Computed values

With mBEEF, we obtain for Ca2Rh3As [R-3m, No. 166] a density of states within about 0.2 eV of the Fermi level of 0.476 states/eV per atom. With revTPSS, we obtain for ScZrRuIr [F-43m] a density of states within about 0.2 eV of the Fermi level of 0.235 states/eV per atom. Calculations on NbW3 [P4/mmm, No. 123] with HISS yield a density of states within about 0.2 eV of the Fermi level of 0.271 states/eV per atom, a mean Fermi velocity of 8.906 10⁵ m/s, a shear modulus (Hill average) of 129.8 GPa, a Young's modulus (Hill average) of 341.2 GPa, an elastic constant C11 of 471.0 GPa and an elastic constant C12 of 257.4 GPa. Calculations on Pd3SnSe5 [R3, No. 146] with optB86b-vdW yield a density of states within about 0.2 eV of the Fermi level of 0.389 states/eV per atom. Calculations on Pb2SiGe2 [Cm, No. 8] with BEEF-vdW yield a density of states within about 0.2 eV of the Fermi level of 0.210 states/eV per atom. Calculations on CuScSn [P63mc] with r2SCAN-L yield a density of states within about 0.2 eV of the Fermi level of 0.186 states/eV per atom. With r2SCAN, we obtain for TaSi2C3 [P3m1, No. 156] (+2% [0001] uniaxial strain) a density of states within about 0.2 eV of the Fermi level of 0.367 states/eV per atom, an energy relative to the unstrained cell of 6.000 meV/atom and a uniaxial stress, positive in tension of 8.093 GPa. Calculations on Ca2ZnGa [Fm-3m, No. 225] with WC yield a density of states within about 0.2 eV of the Fermi level of 0.546 states/eV per atom and a mean Fermi velocity of 6.908 10⁵ m/s.